First-principles data

MnAg₂SnTe₄ [I-42m] was studied in PBEsol (remark: without LO-TO splitting), where its top zone-centre optical mode equals 207 1/cm.
Ti2Se [P63/mmc] (-3.6% biaxial strain in the (0001) plane, other dimensions held) was studied in r2SCAN (remark: without LO-TO splitting), where its top zone-centre optical mode equals 360 1/cm.